DFT results

Ruddlesden-Popper Ba2ZrO4 (I4/mmm, no. 139), Y dopant on a Zr site by the study of a defect (r2SCAN, against HSE06's band edges, with one trapped carrier's self-interaction removed) => defect formation energy for a midgap Fermi level, minimized over the allowed atomic chemical potentials -0.50 eV
GaAl3P4 (P-43m, no. 215), Cd dopant on a Ga site by the study of a defect (r2SCAN, against HSE06's band edges) => defect formation energy for a midgap Fermi level, minimized over the allowed atomic chemical potentials 0.53 eV
Ba3TaAs3O (Pnma, no. 62), Ge dopant on an As site by the study of a defect (r2SCAN+rVV10, against HSE06's band edges, with one trapped carrier's self-interaction removed) => defect formation energy for a midgap Fermi level, minimized over the allowed atomic chemical potentials 1.13 eV, E_form (lowest-energy defect site, midgap EF, growth conditions favouring the defect) 1.13 eV
Ti9SnO20 (C2/m), Cr on Ti's site by the study of a defect (r2SCAN, against HSE06's band edges) => defect formation energy for a midgap Fermi level, minimized over the allowed atomic chemical potentials 0.00 eV
GeSiO4 (P3121, no. 152), Al dopant on a Ge site by the study of a defect (r2SCAN, against HSE06's band edges, with one trapped carrier's self-interaction removed) => defect formation energy for a midgap Fermi level, minimized over the allowed atomic chemical potentials 0.58 eV
scheelite-type YVO4 (I41/a), Cd on Y's site by the study of a defect (r2SCAN, against HSE06's band edges) => defect formation energy for a midgap Fermi level, minimized over the allowed atomic chemical potentials 0.69 eV
Sb2SiTe4 (R-3m, no. 166), O interstitial defect by the study of a defect (r2SCAN+rVV10, against HSE06's band edges) => defect formation energy for a midgap Fermi level, minimized over the allowed atomic chemical potentials 2.74 eV, ΔEf of the interstitial (EF at mid-gap, μ of the pure element) -1.82 eV
CdZnSi2P4 (I-4, no. 82), Na interstitial defect by the study of a defect (r2SCAN, against HSE06's band edges) => defect formation energy for a midgap Fermi level, minimized over the allowed atomic chemical potentials 1.70 eV, ΔEf of the interstitial (EF at mid-gap, μ of the pure element) 0.94 eV